Simulation summary

According to WC, Ag3TlSe2 in C2/m (under biaxial strain of -1.6% in the (001) plane) (remark: doubtful) has a hole eff. mass (directional harmonic avg.) of 0.241 mₑ. At the revPBE level, fluorite CdF2 in Fm-3m shows a hole eff. mass (directional harmonic avg.) of 2.769 mₑ. According to DFT (PBEsol), Na2NbAsO6 in R32 (remark: doubtful) has a hole eff. mass (directional harmonic avg.) of 1.997 mₑ. According to r2SCAN meta-GGA, hexagonal K3Sb (remark: doubtful) has a hole eff. mass (directional harmonic avg.) of 1.500 mₑ. At the DFT (PBEsol) level, InAlSc3YN6 in Pmm2 (uniaxial strain ∥ [100]: +0.8%) shows a hole eff. mass (directional harmonic avg.) of 0.451 mₑ, a strain-induced change in total energy of 0.787 meV/atom and a uniaxial stress (+ tensile, − compressive) of 2.845 GPa. According to PBE+U, Ti2SrPbO6 in P4mm (in the unit cell of BaSrTi2O6) (remark: doubtful) has a hole eff. mass (directional harmonic avg.) of 1.536 mₑ. According to r2SCAN meta-GGA, Na2PdC2 in P-3m1 (remark: doubtful) has a hole eff. mass (directional harmonic avg.) of 0.757 mₑ. At the DFT (PBEsol) level, AlGa2ScO6 in R3 shows a hole eff. mass (directional harmonic avg.) of 2.088 mₑ, a G_VRH of 95.39 GPa, an aggregate Young's modulus Y (VRH) of 248.4 GPa, a C11 of 374.4 GPa and a C12 of 176.0 GPa. At the DFT (PBEsol) level, Si3Ge3N8 in Cc shows a hole eff. mass (directional harmonic avg.) of 1.477 mₑ. At the SCAN level, SnF4 in I4/mmm (under biaxial strain of -0.8% in the (001) plane) shows a hole eff. mass (directional harmonic avg.) of 3.006 mₑ. At the DFT-LDA level, WMoSe2Te2 in P-6m2 (+0.75% biaxial strain in the (0001) plane) shows a hole eff. mass (directional harmonic avg.) of 0.512 mₑ. According to DFT (PBEsol), Sn3GeSi2N8 in Pm (6 GPa) (remark: doubtful) has a hole eff. mass (directional harmonic avg.) of 1.496 mₑ.